With DFT-r2SCAN, we obtain for an O vacancy near the interface of orthorhombic HfO2(100) on amorphous Al2O3 (5.1 Å deep in the a-Al2O3 layer measured from interface 2, bonded to 3 Al) (remark: one site in one model; a metastable level in HSE06; a lower structure may be missing; the same calculation in HSE06 missed its lab check) a (+2/+1) charge transition level above the VBM of orthorhombic HfO2 of 2.45 eV. Calculations on interstitial H near the interface of orthorhombic HfO2(100) on amorphous SiO2 (4.0 Å into the orthorhombic HfO2 from interface 2, bonded to 1 O at charge +1, bonded to 3 Hf at charge -1) with TASK (remark: one site in one model; a metastable level in HSE06; the H stays a proton, with its electrons on the stack's own atoms; the same calculation in HSE06 missed its lab check) yield a (+1/0) charge transition level above the VBM of orthorhombic HfO2 of 4.94 eV and a (0/-1) charge transition level above the VBM of orthorhombic HfO2 of 2.18 eV.